* Co (space group Fm-3m, no. 225), adsorbed F* on the (111) facet, F* on the hcp site in the middle of the terrace (CN = 3 to terrace Co), one adsorbate per 7.3 Å step length, non-reconstructed (332) vicinal slab, 11.3 Å terraces, close-packed B-step with a triangular microfacet: r2SCAN+rVV10 on rescaled PBEsol geometries μ(F) 0.1 Bohr magnetons